At the HISS level, the (110) surface plane of inverse Heusler Fe2CoAl (8.0-Å-thick slab) (remark: doubtful: the cells may be in different spin or electronic states, so their differences needn't come from the stated change) shows a WF of 4.88 eV.

At the MACE-MPA-0 (machine-learned potential) level, Ta2Co3Si in P63/mmc shows a mean atomic volume of 12.8 Å^3/atom.